Calculated properties

CO adsorbed on Si(100)-(2×1), with one F on each dimer atom, coverage 0.85 per nm², reacted: its C on 2 Si, inserted into a surface bond, and in the surface 1 Si-Si bond opened | RPBE-D3//r²SCAN+rVV10 (remark: not checked against measurements; other products may be lower) | adsorption energy with surface reaction, referenced to the gas-phase molecule (exothermic negative) -0.26 eV
HCOOH adsorbed on an amorphous SiO2 surface with 2.1 –OTMS and 2.1 OH per nm², coverage 0.69 per nm², reacted: C2H5O2 (with CH3 from the surface, on Si) | r²SCAN+rVV10 (remark: not checked against measurements; one small patch, and a learned potential made the glass; the surface is metastable, as it has a lower form; other products may be lower) | adsorption energy with surface reaction, referenced to the gas-phase molecule (exothermic negative) -1.32 eV